HSE06 gives Ca2YCu4Ge4 (space group C2/m) a DOS within ~0.4 eV of E_F of 0.332 states/eV per atom.

AM05 predicts that P substituting for N in Ta3Ga2N (space group P4132) (25% P) (remark: doubtful: the average over energy may be far from the value at the Fermi level itself, and can even change the other way) has a DOS within ~0.4 eV of E_F of 0.431 states/eV per atom.

r²SCAN+SOC predicts that neutral antisite Zn on the Mg sublattice (ZnMg) (next to 1 Ir, 3 Mg and 12 Zn) in trigonal Mg₃IrZn₈ (space group P3m1) (supercell of 36 atoms) has a DOS within ~0.4 eV of E_F of 0.261 states/eV per atom.

r2SCAN predicts that HfAu4Zn3 (space group Cmmm) has a DOS within ~0.4 eV of E_F of 0.375 states/eV per atom.

HSE06 gives monoclinic NiAg₂Cu₂Ir₂ (space group Cm) a DOS within ~0.4 eV of E_F of 0.593 states/eV per atom.

HSE06 predicts that a neutral Na vacancy in NaIrPb2O6 (space group R3) (40-atom cell) has a DOS within ~0.4 eV of E_F of 0.336 states/eV per atom.

r²SCAN+SOC predicts that Pb on the Sb site (PbSb) in hexagonal Ca₅Sb₃ (space group P6₃/mcm) (1 in every 12 substituted) has a DOS within ~0.4 eV of E_F of 0.250 states/eV per atom.

vdW-DF-C09 predicts that P substituting for S (site 2 of 3) in SnPtS3Te (space group P3m1) (1 in 12) has a DOS within ~0.4 eV of E_F of 0.332 states/eV per atom.